Calculated properties

At the HSE06 level, Si$_{N}$ in wurtzite gallium(III) nitride (charge 0, spin 1/2, about C1 symmetry, nucleus: Ga with 4 N at 1.92 to 1.95 Å, 5.0 Å from the atom with the most spin) shows a nuclear quadrupole coupling constant (NQCC) of gallium-69 of -7.40 MHz, a η of 0.41, a Voronoi spin population of the atom of 0.006 electrons, an integrated s spin density inside the atomic PAW sphere of 0.001 electrons, a N$_{p}$↑ − N$_{p}$↓ in the atom's PAW sphere of 0.004 electrons and a d-orbital spin population in the atom's PAW sphere of 0.002 electrons. According to HSE06 ΔSCF on r2SCAN geometries, Ru$_{Ga}$ in zinc-blende gallium(III) arsenide [No. 216] (charge +1, atom: As with 1 Ru at 2.37 Å and 3 Ga at 2.50 Å, 2.4 Å from the defect) (remark: such values missed their lab check; one k-point can split like atoms by about 0.3 eV) has a ΔBE(As 3d) vs. defect-free bulk of 0.36 eV. At the r2SCAN+rVV10 level, the reaction ZnEt* → Zn* + Et* (further dissociation; following ZnEt2 → ZnEt* + Et*; the grafted Zn is bonded to three Ir of the surface) on Ir(111) clean surface (in-plane supercell area 1.02 nm²) shows a transition-state Bader charge of the reacting Ir atom of 0.06 e, a transition-state Bader charge of the reacting Zn atom of 0.54 e and a transition-state Bader charge of the reacting C atom of -0.13 e. According to r2SCAN+rVV10, a vacuum-separated Hf$_{0.5}$Zr$_{0.5}$O$_{2}$ (100) slab containing 6 cation layers and constructed from the monoclinic structure (space group P21/c) (alternating Hf and Zr planes, bare surfaces) (remark: this method missed its lab check) has a percent change in the distance between cation planes 1 and 2 with respect to the bulk (counting inward from each surface and averaging the two) of -2.1 %, a percent change in the distance between cation planes 2 and 3 with respect to the bulk (counting inward from each surface and averaging the two) of 0.2 % and a percent change in the distance between cation planes 3 and 4 with respect to the bulk (counting inward from each surface and averaging the two) of -0.3 %. At the r2SCAN+rVV10 level, wurtzite GaN with Mg on 16.7% of the cation sites and Ta on 8.33% of the cation sites (stress-free, one quasi-random Ga36Mg8Ta4N48 cell) shows an average Born effective charge of Ga perpendicular to the c axis of 2.69 e, a mean Z*$_{zz}$ of Ga (z ∥ c) of 2.79 e, an average Born effective charge of Mg perpendicular to the c axis of 1.86 e, a mean Z*$_{zz}$ of Mg (z ∥ c) of 2.07 e, an average Born effective charge of Ta perpendicular to the c axis of 3.68 e and a mean Z*$_{zz}$ of Ta (z ∥ c) of 4.07 e. According to ωB97M-V//r2SCAN+rVV10, the reaction Si-H* + BCl3 → Si-BCl2* + HCl on (110) face of silicon in which every outermost atom carries one hydrogen atom (in-plane cell area 1.25 nm²) (remark: r2SCAN+rVV10 missed its lab check on barriers) has a reaction barrier from the adsorbed state of 2.25 eV and an energy of the transition state with respect to the separated reactants of 1.91 eV. According to HSE06 ΔSCF on r2SCAN+rVV10 geometries, a C atom (in C5H5Mg; bonded to H and 2 C, and to Zn of the surface) of reacted MgCp2 (split into C5H5Mg (on O and Zn) and C5H5 (on In)) on bare a-InGaZnO$_{4}$ surface (at a coverage of 0.86/nm²) (remark: not checked against measurements; one small patch, and a learned potential made the glass; other products may be lower) has a C 1s core-level shift with respect to C bound to H, 2 C and Mg in gas-phase magnesocene of 0.00 eV. At the ωB97M-V//r2SCAN+rVV10 level, the etch step (*Ge)(*GeH)(*Si)SiH + HF(g) → (*Ge)(*Si)SiHF + *GeH2 (HF breaking the Si-Ge dimer bond) on Si$_{0.5}$Ge$_{0.5}$(100) (2×1) reconstruction with one H on each atom of the dimers (one Si at the site coordinated before the step to H at 1.49 Å, Si at 2.36 Å and Ge at 2.40 and 2.45 Å, 1.22 nm² simulation cell) (remark: not checked against measurements; one random arrangement of the alloy) shows an adsorption energy E$_{ads}$ prior to reaction, with negative values for exothermic adsorption of -0.21 eV and a reaction energy referenced to the separated reactants of -1.22 eV. At the scalar-relativistic r2SCAN level, a single gas-phase pair of neutral Ti and Se atoms (lowest electronic state found, interaction energy divided by the bare nuclear Coulomb repulsion) (remark: not checked against measurements) shows a Coulomb screening function at an internuclear distance of 0.6 Å of 0.0397, a Coulomb screening function at an internuclear distance of 0.7 Å of 0.0282 and a Coulomb screening function at an internuclear distance of 0.8 Å of 0.0205. According to HISS + transition-state theory with r2SCAN prefactors, V_O in a-In-Ga-Zn-O (In:Ga:Zn = 4:2:3) (structure 6, 168 atoms per cell) (remark: a learned potential made the glass; not checked against measurements; corrected for the glass's own relaxation) has a log₁₀(D / cm² s⁻¹) at 100 °C for E$_{F}$ = E$_{CBM}$, including trapping at q = 0 of -20.2, a log₁₀(D / cm² s⁻¹) at 200 °C for E$_{F}$ = E$_{CBM}$, including trapping at q = 0 of -16.0, a log₁₀(D / cm² s⁻¹) at 300 °C for E$_{F}$ = E$_{CBM}$, including trapping at q = 0 of -13.3 and a log₁₀(D / cm² s⁻¹) at 400 °C for E$_{F}$ = E$_{CBM}$, including trapping at q = 0 of -11.4. At the HSE06 on r2SCAN geometries level, a Ga atom (neighbours O at 1.83, 1.91 and 1.91 Å; nearest metal Ga at 3.04 Å; 1.8 Å from the defect) with the most spin in its sphere at an O vacancy (charge +1; the missing O was bonded to 3 Ga; nearest metals Ga at 1.8 Å, Ga at 1.8 Å, Ga at 2.1 Å, Ga at 3.6 Å and Ga at 3.7 Å) in amorphous indium-gallium oxide (1:5 In:Ga) (remark: a learned potential made the glass; this form is never the stable one in HSE06) shows a local s spin magnetization inside the PAW sphere of 0.132 electrons, a n$_{p}$↑ − n$_{p}$↓ within the atomic PAW sphere of 0.105 electrons and a d-orbital spin population in the atom's PAW sphere of 0.012 electrons. At the scalar-relativistic r2SCAN level, an isolated pair of neutral Na and Zr atoms (lowest electronic state found, head-on collision, by centre-of-mass energy) (remark: not checked against measurements) shows a turning-point distance for a collision energy of 300 eV of 0.699 Å, a turning-point distance for a collision energy of 1000 eV of 0.4838 Å and a turning-point distance for a collision energy of 3000 eV of 0.3156 Å. At the ωB97M-V without VV10//ωB97X-D3(BJ) level, gaseous Ir(CO)(N2) (name: carbonyl(dinitrogen)iridium) (remark: not checked against measurements) shows a mean static electronic polarisability of 11.4 Å3. According to r²SCAN, N on O's site next to Si on In's site in bixbyite In2O3 [Ia-3] (charge 0, C1 symmetry, local vibrational mode: the 3rd highest of 7 found about its light atoms) (remark: its lab check passed, but had no case like this; the structure may be metastable in r2SCAN) has a ²⁸Si→³⁰Si isotope shift of the harmonic frequency for the defect's Si atom of -4.6 1/cm and a change in harmonic vibrational frequency on ¹⁸O labelling of a neighbouring ¹⁶O atom of -5.3 1/cm. According to r²SCAN, an O atom (bonded to 4 In; 2.88 Å from the defect) at an O vacancy holding one H (charge +1; as H on metal; the missing O was bonded to 2 In, 1 Ga and 1 Zn; nearest metals Ga at 1.8 Å, In at 2.1 Å, Zn at 2.5 Å, In at 2.5 Å and In at 3.6 Å) in amorphous 2:3:1 indium-gallium-zinc oxide (remark: not checked against measurements; a learned potential made the glass; without the cell's charged background, about 0.2 eV higher per unit of positive charge; with the core hole its sign may differ) has an O 1s binding energy shift in the initial-state approximation, relative to the O mean in the pristine film of -0.33 eV and an O 1s binding energy shift in the initial-state approximation, relative to the same atom without the defect of 0.09 eV. According to r2SCAN with semicore states, an O atom (bonded to 4 In at 2.14 to 2.20 Å) in amorphous 5:1:3 indium-gallium-zinc oxide (no defects, quench #3) (remark: such values missed their lab check; a learned potential made the glass) has a ¹⁷O QCC (C_Q) of 1.06 MHz. At the PBE0-D3(BJ)//ωB97X-D3(BJ) level, the gas-phase dissociative ionization e⁻ + GeCl2(OiPr) → GeCl2 + OiPr⁺ (rearranged) + 2 e⁻ (remark: not checked against measurements) shows a thermochemical onset at 0 K of 7.39 eV. According to harmonic transition-state theory on RPBE//rev-vdW-DF2, Mo(NH$_{2}$)Cl$_{2}$* dissociation to Mo(NH$_{2}$)Cl* and Cl* on the Mo/N termination of β-Mo$_{2}$N(001) has a log10(k$_{f}$/s⁻¹) at 200 °C of 12.4, a log10(k$_{f}$/s⁻¹) at 300 °C of 12.5 and a log10(k$_{f}$/s⁻¹) at 400 °C of 12.5. According to LC-ωPBE-D3(BJ)/SMD//B3LYP-D4 with no outer waters, the aqueous conversion of [TiO(C2H3O2)(OH)3(H2O)]²⁻ (distorted octahedral, singlet, ligand bound by 1 carboxyl O) to [Ti(C2H3O2)(OH)5]²⁻ (octahedral, singlet, ligand bound by 1 carboxyl O) (balanced by liquid water; ligand, in any protonation state: acetate) (remark: not checked against measurements) has a standard-state Gibbs free energy change (25 °C) of 9.6 kJ/mol. According to r²SCAN, H interstitial in amorphous In-Zn-O (In:Zn = 2:1) (model 7 (168 atoms/cell), Fermi level at E$_{C}$, reservoir ½H$_{2}$) (remark: a learned potential made the glass; the activation energy is too high, to judge by measurements) has an E$_{f}$ + E$_{m}$ (lowest formation energy, long-range migration barrier), q = +1 of -0.27 eV. At the r2SCAN ΔSCF level, the Zn$_{i}$-N$_{O}$ complex in B4 zinc(II) oxide (charge +1, atom: Zn with 4 O at 1.92 to 2.32 Å, 1 N at 2.03 Å and 5 Zn at 2.42 to 2.72 Å, part of the defect) (remark: such values missed their lab check, which had only other elements) shows a ΔBE(Zn 2p) vs. defect-free bulk of 1.36 eV, an initial-state term of ΔE$_{B}$(Zn 2p) (defective minus perfect crystal) of 1.74 eV and a ΔE$_{B}$(Zn 2p) due to final-state effects (vs. the pristine host) of -0.38 eV. At the r²SCAN level, a free-standing wire, 1.06 nm across and running along [100], of WSi$_{2}$ (tungsten disilicide) [No. 139] (modeled as a periodic W$_{7}$Si$_{14}$ cell of 21 atoms) (remark: magnetic here, unlike the bulk, perhaps spuriously; functionals differ widely on its moments; its moments gain little, and may vanish with more k-points) shows a N(E$_{F}$) of 0.509 states/(eV atom). At the HSE06 on r2SCAN geometries level, an extra K atom in borosilicate glass with four B to 15 Si (E$_{F}$ = E$_{CBM}$ − E$_{g}$/2) (remark: not checked against measurements; the glass is a bond-switching model) shows an energetically favored charge state of 1 e. At the rev-vdW-DF2 level, an ordered monolayer of the phosphonic acid C6H6F9O3P (R-PO(OH)2 → RPO3H* + H*, R = 1H,1H,2H,2H-perfluorohexyl, H* on a surface anion) on bare (0001) surface of α-Al$_{2}$O$_{3}$ (surface density 3.41 molecules per nm², 2 in each cell) (remark: not checked against measurements; protons moved, so the layer isn't quite the equation's product; includes a rearrangement of the surface) shows a monolayer formation energy per molecule from the uncoated substrate and the vapor (negative values favorable) of -3.99 eV and an area-normalised energy of reaction between the uncoated substrate and the vapour (negative when exothermic) of -13.6 eV/nm².